DFT results

HfPtSe4 (P2/m)
functional: PBE+D3(BJ)
atomic volume: 22 Å³ per atom